G₀W₀@r²SCAN gives zinc silicate in I-42d (atoms: as cut) a theoretical G₀W₀ quasiparticle band gap of 5.68 eV. Measurements on Zn2SiO4 (willemite, R-3) find a band gap of 5.4 eV.
r2SCAN meta-GGA predicts that a dilute Se solute in Nb4AlC3 in P63/mmc has a solution energy of Se on the C site of 2.14 eV, a solution energy of Se on the C site at saturation of 3.61 eV and a ΔV per Se-for-C substitution of 14.8 Å³.
r²SCAN+rVV10 gives ZnZr3N in Cmcm a density of 6.91 g/cc, a cohesive energy of 5.93 eV atom⁻¹ and a density of states at the Fermi level of 0.668 per eV per atom.
r2SCAN meta-GGA predicts that Hf23CdN12 in Pmm2 (non-spin-polarized) has a density of 13.10 g/cc, a cohesive energy of 6.94 eV atom⁻¹ and a density of states at the Fermi level of 0.345 per eV per atom.
r²SCAN+rVV10 gives In4HgTe3 in P2/c an elongation of the Wulff shape of 1.07, an equilibrium crystal shape (ECS) flatness of 1.05, an average surface energy of the equilibrium crystal shape of 0.38 J/m^2, a 5 nm particle formation energy of -0.200 eV atom⁻¹ and a Wulff crystal sphericity of 0.89.
r²SCAN+U+rVV10 gives Cr8Mg3SbF48 in P-1 a V/N of 12.0 Å3/atom.
DFT (PBEsol) gives U3Sb4 in I-43d a f → unoccupied band transition energy within Hubbard-I of 3.8 eV.
r2SCAN meta-GGA gives VCu3Se2S2 in Cmm2 a bulk elastic modulus of 43 GPa.